DFT results

Ge₂Te₃ [No. 162], (101̄3) face by r²SCAN → WF 4.90 eV
CuMg₄Pd₃ [No. 229] by r²SCAN → computed energy band gap 0.00 eV
MoN [No. 221] by r2SCAN, from the Fermi surface → mean intraband plasma frequency 5.29 eV
LaNaO₆Rh₂ [No. 31], double counting: following, bands: r2scan, kelvin: 600 by r2SCAN+DMFT at 600 K → relative resistivity variation (assumed scattering rate 1/τ → 0.1/τ) 47 %